DFT results

r2SCAN molecular dynamics run on aluminum (110) (clean starting surface, added oxygen coverage 8.9 nm⁻²), recoil ejection of O from the surface, kick along the outward normal to the O atom, which has 2 O-Al bonds to the surface and is outermost, 0.90 nm² cell at 0 K (remark: this method missed its lab check on differences between elements' cohesive energies) finished: threshold recoil energy = 10.7 eV, ratio of the threshold recoil energy to the frozen-atom removal energy = 1.24
r2SCAN molecular dynamics run on H-terminated Si(110) (one H per surface Si) after addition of 3.2 HCl per nm², recoil ejection of Cl from the surface, kick along the outward normal to the Cl atom, which has 1 Cl-Si bond to the surface and is outermost, 1.25 nm² cell at 0 K (remark: this method missed its lab check on differences between elements' cohesive energies; may be off, as the trajectory didn't conserve energy well) finished: threshold recoil energy (at which the Cl leaves as Cl2(SiH)) = 5.30 eV
r2SCAN molecular dynamics run on monoclinic ZrO₂(-111), starting from the bare surface, with 2 Cl put in place of O at 5.3 per nm², recoil ejection of ZrCl3 from the surface, kick along the outward normal to the group ZrCl3 as a whole, which has 3 Zr-Cl bonds to the surface and whose Zr lies 1.59 Å below the highest atom, 1.33 nm² cell at 0 K (remark: not checked against measurements; may be off, as the trajectory didn't conserve energy well; the threshold for a recoil of one of its atoms alone could be quite different) finished: threshold recoil energy (at which the Zr leaves as ZrCl4) = 2.00 eV
r2SCAN molecular dynamics run on wz-ZnO(10-10) surface, modified from bare by replacing O with 2 F (0.7 nm⁻²), recoil ejection of ZnF from the surface, kick along the outward normal to the group ZnF as a whole with ligands that it shared with its neighbours, which has 2 Zn-O, 1 Zn-F and 1 F-Zn bonds to the surface and whose Zn lies 1.36 Å below the highest atom, 1.34 nm² cell at 0 K (remark: not checked against measurements; the threshold for a recoil of one of its atoms alone could be quite different) finished: threshold recoil energy = 7.90 eV, ratio of the threshold recoil energy to the frozen-atom removal energy = 1.26
r2SCAN molecular dynamics run on rearranged amorphous Si₃N₄ with NH₂ and NH, then modified by adding 6.9 HF per nm², recoil ejection of SiF2(NH2)(NH3) from the surface, kick along the outward normal to the group fragment of 1 Si, 2 F, 2 N and 5 H as a whole, which has 1 Si-N bond to the surface and whose Si lies 1.24 Å below the highest atom, 1.16 nm² cell at 0 K (remark: not checked against measurements; may be off, as the trajectory didn't conserve energy well; a learned potential made the glass; the threshold for a recoil of one of its atoms alone could be quite different) finished: threshold recoil energy (at which the Si leaves as SiF2(NH2)2(NH3)) = 7.77 eV
r2SCAN molecular dynamics run on Mo(110), with half a layer of O in threefold hollows (2×1), then modified (added Cl: 3.6 per nm²), recoil ejection of Cl from the surface, kick along the outward normal to the Cl atom, which has 3 Cl-Mo bonds to the surface and is outermost, 1.12 nm² cell at 0 K (remark: this method missed its lab check on differences between elements' cohesive energies) finished: threshold recoil energy = 4.16 eV, ratio of the threshold recoil energy to the frozen-atom removal energy = 1.02